bare TiN(100) surface, reaction MoO2Cl2 → MoO2Cl* + Cl* at a full inhibitor layer of iodoethane (bound by EtI → C2H5* + I*; 1.7 per nm²), less one molecule per cell,, 1.78 nm² of surface per supercell by optB88-vdW//r2SCAN+rVV10 (remark: not checked against measurements; an unconfirmed saddle; its electronic state is in doubt) => TS energy relative to separated reactants -2.87 eV, activation energy E_a referenced to the adsorbed state 1.23 eV, increase in TS energy caused by the inhibitor, relative to the uninhibited surface, each at its best site 0.61 eV